Calculated properties

r2SCAN gives KCdAs in #194 a density of 4.21 g/cm^3, an E_compound − E_competing phases of 20 meV atom⁻¹ and an energy of cohesion of 2.14 eV/atom.

G0W0 with the Bethe-Salpeter equation (from r2SCAN) predicts that MgPH2Br in #24 has a calculated E_g^opt (G0W0+BSE) of 4.65 eV, a lowest direct excitonic transition energy from G₀W₀ and the Bethe–Salpeter equation of 4.68 eV and a calculated exciton binding energy E_b accounted for in the optical band gap of 1.26 eV.